| Formula | Symmetry | Case | Theory | Remark | Result |
|---|---|---|---|---|---|
| V2CuGa | P21/m | - | GGA-PBEsol | - | DOS within ~0.2 eV of EF 0.617 states/eV per atom; shear modulus (VRH average) 62.32 GPa; Young's modulus (Voigt–Reuss–Hill average) 165.8 GPa; Poisson's ratio from the Hill-averaged bulk and shear moduli 0.330; longitudinal wave speed cL in a polycrystal 5.711 km/s; S-wave velocity of the polycrystalline material 2.877 km/s |
| Fe4Co5 | I4/mmm | Ru atom occupying a Fe lattice site, 1 out of 12 | r²SCAN | - | DOS within ~0.4 eV of EF 0.588 states/eV per atom; spin polarization near EF -52.75 %; total spin magnetic moment of the cell 61.46 μ_B; highest spin magnetic moment among all atomic sites 3.013 μ_B |
| Mg2Pd3Sb | P-3m1 | - | r²SCAN+D3(BJ) | - | V/N 16.2 Å³/atom |
| InAlPSb | Pmc21 | neutral In vacancy, 32-atom cell | r²SCAN | - | average displacement of first-nearest-neighbor atoms away from the defect site -0.287 angstrom; maximum displacement of a host atom from its unrelaxed position 0.545 angstrom |
| MnCr2TeO8 | Cmmm | neutral Te antisite on the Cr site, supercell of 24 atoms | r²SCAN | not the ground state | DOS within ~0.4 eV of EF 0.185 states/eV per atom; spin polarization near EF 37.07 %; total spin magnetic moment of the cell 13.1 μ_B; highest spin magnetic moment among all atomic sites 2.701 μ_B |
| SbSeCl | P21/m | 2D form, N = 2 layers | HSE12s | - | electron affinity χ 4.95 eV |
| TiPd2 | I4/mmm | V substituting for Pd, 1 in 18 | r²SCAN | - | DOS within ~0.4 eV of EF 0.581 states/eV per atom; spin polarization near EF 4.66 %; total spin magnetic moment of the cell 3.043 μ_B; highest spin magnetic moment among all atomic sites 2.311 μ_B |
| Ti2Sn | P63/mmc | Lu atom occupying a Sn lattice site, 1 out of 12 | GGA-PBEsol | - | energy of substitution 2.38 eV |
| Ti3Bi | C2 | neutral missing Ti atom (8-fold site), supercell of 32 atoms | GGA-PBEsol | - | DOS within ~0.4 eV of EF 1.126 states/eV per atom |
| LaCu2O4 | I41/a | - | r²SCAN | - | cell parameter a 5.877 angstrom; cell parameter along the c axis 9.737 angstrom |
| Al6Te7Se | Pm | - | rev-vdW-DF2 | - | V/N 26.5 Å³/atom |
| AlN | F-43m | Na substituting for Al, 1 in 27 | PBEsol+SOC | - | total spin magnetic moment of the cell 1.999 μ_B; highest spin magnetic moment among all atomic sites 0.264 μ_B; maximum on-site orbital magnetic moment (absolute value) 0.000 μ_B |
| ZrGeO4 | I41/a | V substituting for Zr, 1 in 8 | r²SCAN-L | - | total spin magnetic moment of the cell 0.999 μ_B; highest spin magnetic moment among all atomic sites 1.015 μ_B |
| HfTiV2Ge2 | I4mm | Ta atom occupying a vanadium lattice site, 1 out of 10 | DFT-LDA | doubtful: it includes the strain energy of another functional's geometry | energy of substitution 0.14 eV |
| GdAuCu4 | F-43m | Fe atom occupying a Cu lattice site, 1 out of 16 | GGA-PBEsol | - | energy of substitution 0.89 eV |
| TaNb2W3 | P4/mmm | - | optPBE-vdW | doubtful: it includes the strain energy of another functional's geometry | formation energy per atom -0.07 eV atom⁻¹ |
| Ca3Mg4(101) slab | I4/mmm | t_film = 11.1 Å | r²SCAN | - | work function Φ 3.27 eV |
| SnGa2O4 | Ama2 | neutral missing Sn atom, supercell of 42 atoms | r²SCAN | doubtful | calculated widest DOS gap near the Fermi level EF 1.759 eV |
| Ag3AuSe2(10-10) slab | R32 | t_film = 6.3 Å | HSE | - | electron affinity χ 4.19 eV |
| Sr6IrRhC6P4N2 | Pm | - | PET-OMat-S (machine-learned potential) | - | shear modulus (VRH average) 15.64 GPa; Young's modulus (Voigt–Reuss–Hill average) 40.19 GPa; maximum zone-centre phonon frequency ω_max of the modelled cell 1765 cm^-1; energy relative to the composition-weighted average of Sr3IrC3P2N and Sr3RhC3P2N in their Pm forms -7.547 meV per atom; Poisson's ratio from the Hill-averaged bulk and shear moduli 0.285; longitudinal wave speed cL in a polycrystal 3.626 km/s |
| W3Al8 | C2/m | (100) surface, 13.4 Å film | HSE | - | calculated bandgap 0.00 eV |
| Sc4FeGa3(110) slab | P4/mmm | t_film = 11.3 Å | HSE | doubtful: it includes the strain energy of another functional's geometry | E_surf 1.60 J m-2 |
| Ba4Pd8SbS15 | Cm | - | HISS | - | calculated widest DOS gap near the Fermi level EF 0.725 eV; calculated ε(lowest unoccupied) − ε(highest occupied) 0.725 eV; highest spin magnetic moment among all atomic sites 0.276 μ_B |
| Au2Sb(0001) slab | P63/mmc | t_film = 8.6 Å | GGA-PBEsol | - | work function Φ 4.80 eV |